DFT results

Crystal & Symmetry & System & Theory & DOS within ~0.2 eV of E$_F$ [states/eV per atom] & Spin polarisation of the electronic states near the Fermi level [%] & max. atomic spin moment m$_s$ [μ_B] & Energy difference ΔE with respect to the unstrained lattice [meV/atom] & Average in-plane stress (tensile positive) [GPa] \\
\hline
FeNi$_4$Pd$_2$Pt & Pmm2 & ε$_{biax}$ = +0.5% in the (010) plane & PBEsol & 1.128 & -53.20 & 2.916 & 0.507 & 1.280 \\